[DFT-PBE] monoclinic Al4ZrBaGe4 [P2/m]: formation energy = -0.2 eV per atom
[WC] GaAl5N6 [P31m], C substituting for N (site 1 of 3), 1 in 18: net spin moment of the cell = 1 μB, largest spin moment on one atom = 0.181 μB
[r2SCAN+D3(BJ)-ATM] hexagonal GeHfO4 [P63mc], As-for-O substitution (site 1 of 2), 1 of 24 replaced: net spin moment of the cell = 1 μB, largest spin moment on one atom = 0.335 μB
[MACE-MPA-0 (machine-learned potential)] trigonal MoTiCN [P3m1]: volume = 10 Å³ per atom
[DFT-PBE] MgAu2Al [P63/mmc], neutral Mg interstitial, 32-atom cell: density of states within about 0.4 eV of the Fermi level = 0.240 states/eV per atom
[HSE06@PBE] (11-20) trigonal SnGeSi4 surface [P3m1], slab thickness 6.1 Å, H-passivated: calculated band gap = 2.1 eV
[DFT-PBE] tetragonal GaCd2CuSe4 [I-42m], Zn-for-Ga substitution, 1 of 4 replaced: calculated gap between filled and empty levels = 0.000 eV
[DFT-PBE] orthorhombic NbTa2C3 [Immm]: density of states within about 0.2 eV of the Fermi level = 0.321 states/eV per atom